Simulation summary

ωB97M-V//ωB97X-D3(BJ) predicts that the gas-phase abstraction Sc(acac)3 + OH → Sc(CH3C(O)CHC(CH2)O)(acac)2 + H2O (acac: acetylacetonate) has an Eckart tunneling correction factor for the highest transition state at 100 °C of 1, an Eckart tunneling correction factor for the highest transition state at 200 °C of 1, an Eckart tunneling correction factor for the highest transition state at 300 °C of 1 and an Eckart tunneling correction factor for the highest transition state at 400 °C of 1. r2SCAN on HSE06 geometries predicts that the Ga–As complex ($\mathrm{Ga_{As}}$–$\mathrm{As_{Ga}}$) in zinc blende GaAs (F$\bar{4}$3m) (charge +1, spin 1/2, about Cs symmetry, nucleus: Ga with 3 Ga at 2.39 to 2.49 Å and 1 As at 2.52 Å, part of the defect and with the most spin) (remark: probably depends on the cell's size; sensitive to the k-mesh; the isotropic part lacks core polarization; in a test radical the isotropic part was over 25% off the all-electron value) has a Fermi contact term for ⁶⁹Ga of -110 MHz and a Ga-69 dipolar hyperfine constant A$_{dip}$ (A∥ = A$_{iso}$ + 2A_dip) of 74.0 MHz. PBEsol on HSE06 geometries predicts that the Ta–Ca complex ($\mathrm{Ta_{Hf}}$–$\mathrm{Ca_{Hf}}$) in monoclinic HfO$_2$ (charge 0, spin 1/2, about C1 symmetry, nucleus: Ta with 7 O at 1.87 to 2.24 Å, part of the defect, 3.85 Å from the atom with the most spin) (remark: transition-metal guests' couplings missed their lab check; this charge is never the stable one; the PAW potential made test molecules' isotropic parts too large; the isotropic part lacks core polarization) has an isotropic hyperfine coupling constant of ¹⁸¹Ta of -1.08 MHz. r2SCAN ΔSCF predicts that an Al atom (bonded to 4 O at 1.75 to 1.85 Å; 3.4 Å into the amorphous Al2O3 from the electrode's outer plane) in a stack of TaN(001)/a-Al$_2$O$_3$/TaN(001) MIM structure (remark: atoms' shifts narrowly missed their lab check; one small model of the interface; the stack has a lower, rebuilt form; the shift's zero is unsure by a few tenths of an eV; the frozen core made Al's shifts 12% off in test molecules) has an E$_B$ − ⟨E$_B$⟩ for Al 2p (average taken in amorphous Al$_2$O$_3$, 3–5.5 Å from the metal) of 0.21 eV. r2SCAN with half a core hole gives an O atom (neighbours Ga at 1.79 Å (which has 4 O), Ga at 1.86 Å (5 O), Ga at 1.95 Å (5 O)) in Ga$_2$O$_3$ (amorphous) (defect-free quenched configuration #8, spectral broadening 1 eV, measured ZnO peak used as the energy calibration standard) (remark: not checked against measurements; a learned potential made the glass) a σ$_{abs}$ at the only O K-edge peak of 1.22 Mb. r2SCAN+rVV10 gives the reaction H2S(g) → S(surface) + H2(g) on Cu(100) slab, initially bare, with S surface coverage of 1.0 atoms per square nanometre (1.01 nm^2 surface supercell) (remark: this method missed its lab check) an avg. reaction energy, zero to current coverage of -2.05 eV. RPBE predicts that Zn3/Rh(111) (unreacted on the surface) (remark: the same calculation in r2SCAN+rVV10 missed its lab check) has an energy change on going from the flat-lying to the heaped or upright form of 1.00 eV. PBEsol on HSE06 geometries predicts that Y on Hf's site next to a vacancy of O in HfSiO4 (I41/amd) (charge 0, spin 1/2, about Cs symmetry, nucleus: O with 1 Si at 1.62 Å and 2 Hf at 2.13 to 2.29 Å, 1.62 Å from the atom with the most spin, mean of 2 alike) (remark: this charge is never the stable one) has a ¹⁷O A$_{iso}$ of -27.9 MHz, a ¹⁷O anisotropic hfi parameter (A∥ − a)/2 of -9.49 MHz, a ¹⁷O C$_Q$ of -2.82 MHz and a net spin within the atom's Voronoi cell of 0.058 electrons. BEEF-vdW + harmonic transition-state theory on rescaled rev-vdW-DF2 geometries and vibrations predicts that outward migration of atomic boron at the aluminum-terminated (110) surface of Al$_3$Ti (1.4 B nm⁻², initial state: lowest-energy site 2.15–5 Å deep, final state: lowest-energy site ≤ 2.15 Å deep) (remark: not checked against measurements) has a decimal logarithm of the rate constant k in reciprocal seconds at 200 °C of 0.7, a decimal logarithm of the rate constant k in reciprocal seconds at 300 °C of 2.8 and a decimal logarithm of the rate constant k in reciprocal seconds at 400 °C of 4.3. optB88-vdW//rev-vdW-DF2 predicts that the reaction SiHBr2* → SiHBr* + Br* on Mo/Si-terminated tetragonal MoSi2(110) (remark: the same calculation in rev-vdW-DF2 missed its lab check; the saddle has no imaginary mode on a rigid slab; the saddle is mainly another motion than the bond's breaking) has a transition-state energy relative to the adsorbed reactant of 0.24 eV. r2SCAN ΔSCF predicts that an O atom (neighbours Zn at 1.93 Å (which has 4 O), In at 2.10 Å (5 O), In at 2.16 Å (5 O); 2.26 Å from the defect) at an O vacancy holding one H (charge +1; as H on metal; the missing O was bonded to 2 In and 1 Ga; nearest metals Ga at 1.9 Å, In at 1.9 Å, In at 2.5 Å, Ga at 2.9 Å and Zn at 3.0 Å) in amorphous In-Ga-Zn oxide (In:Ga:Zn = 2:3:1) (remark: not checked against measurements; a learned potential made the glass; without the cell's charged background, about 0.2 eV higher per unit of positive charge) has an E$_B$(O 1s) − ⟨E$_B$(O 1s, defect-free film)⟩ of 0.23 eV. r2SCAN gives interstitial B diffusion in orthorhombic TiSi$_2$ (Cmcm) (on the way B takes a site of Si and pushes that atom out, at the highest saddle for diffusion along [001], B next to 2 Ti and 4 Si) a minimum B-Ti distance of 1.99 Å, a minimum B-Si distance of 2.11 Å, a distance between the B atom and the closest Ti site of the perfect lattice of 1.66 Å and a site-to-site distance d for the B jump of 1.15 Å. PBEsol ΔSCF on r2SCAN+rVV10 geometries gives an F atom (bonded to Ge of the surface; F-surface Ge 1.79 Å) of reacted XeF2 (split into Xe (with no bond to the surface) and 2 × F (on Ge)) on dimerized Ge(100) (2×1) with a monolayer of H, one on each dimer atom (θ = 0.78 nm⁻²) (remark: not checked against measurements; other products may be lower) a F 1s core-electron binding energy shift (ΔCEBE) relative to F bound to Xe in an isolated XeF$_2$ molecule of -2.31 eV. B2GP-PLYP-D3(BJ)//ωB97X-D3(BJ) predicts that gaseous Mo(iPrCp)2 (name: bis(isopropylcyclopentadienyl)molybdenum) (remark: this method's mean absolute error is over its lab check's limit) has an adiabatic electron affinity (EA_a) of 0.80 eV. HSE06 on r2SCAN geometries gives an O atom (bonded to 1 In and 2 Ga; 3.53 Å from the defect) at an O vacancy (charge +2; the missing O was bonded to 1 In and 2 Ga; nearest metals Ga at 2.1 Å, In at 2.1 Å, Ga at 2.6 Å, Ga at 3.0 Å and In at 3.5 Å) in amorphous multicomponent oxide with In, Ga and Zn cations in a mole ratio of 1:4:1 (remark: such values missed their lab check; a learned potential made the glass) a ¹⁷O quadrupolar coupling constant C_Q of 5.58 MHz. ωB97M-V/SMD//B3LYP-D4 with 12 explicit outer waters gives the aqueous [VOCl$_2$(H$_2$O)$_3$]/[VCl$_2$(OH)$_2$(H$_2$O)$_2$]⁻ redox couple (remark: the method's mean absolute error on like measurements is 0.19 V) an E⁰ vs. standard hydrogen electrode of 0.32 V.